{"formula": "Cl4 Cs2 F1 Pd1", "sg": "I4/mmm", "xc": "r2SCAN", "position of the strongest Raman peak [cm-1]": 442, "dS/dΩ of the strongest Raman line with ω > 50 cm⁻¹ [10⁻⁹ per cm and steradian]": 54455.6, "combined scattering efficiency of all Raman peaks above 50 cm⁻¹ (longitudinal optical phonons omitted) [10⁻⁹ per cm and steradian]": 57255.9, "area fraction of the most intense Raman band among all bands above 50 cm⁻¹ (excluding longitudinal modes) [%]": 95, "maximum zone-center phonon frequency without the nonanalytic correction [cm-1]": 533}
{"formula": "H6 Ni1 Pd1 Ra2", "sg": "I4/mmm", "xc": "r2SCAN", "position of the strongest Raman peak [cm-1]": 1564, "dS/dΩ of the strongest Raman line with ω > 50 cm⁻¹ [10⁻⁹ per cm and steradian]": 377676, "combined scattering efficiency of all Raman peaks above 50 cm⁻¹ (longitudinal optical phonons omitted) [10⁻⁹ per cm and steradian]": 855221, "area fraction of the most intense Raman band among all bands above 50 cm⁻¹ (excluding longitudinal modes) [%]": 44, "maximum zone-center phonon frequency without the nonanalytic correction [cm-1]": 1613}
{"formula": "Br4 Cs2 Mg1", "sg": "Pnma", "xc": "r2SCAN", "position of the strongest Raman peak [cm-1]": 166, "dS/dΩ of the strongest Raman line with ω > 50 cm⁻¹ [10⁻⁹ per cm and steradian]": 49.5, "combined scattering efficiency of all Raman peaks above 50 cm⁻¹ (longitudinal optical phonons omitted) [10⁻⁹ per cm and steradian]": 100.7, "fraction of the total integrated Raman intensity in the strongest peak [%]": 49, "maximum zone-center phonon frequency without the nonanalytic correction [cm-1]": 330}
{"formula": "Cu1 O1 Rb1", "sg": "I4/mmm", "xc": "r2SCAN+rVV10", "position of the strongest Raman peak [cm-1]": 119, "dS/dΩ of the strongest Raman line with ω > 50 cm⁻¹ [10⁻⁹ per cm and steradian]": 373.6, "combined scattering efficiency of all Raman peaks above 50 cm⁻¹ (longitudinal optical phonons omitted) [10⁻⁹ per cm and steradian]": 1132.1, "area fraction of the most intense Raman band among all bands above 50 cm⁻¹ (excluding longitudinal modes) [%]": 33, "maximum zone-center phonon frequency without the nonanalytic correction [cm-1]": 614}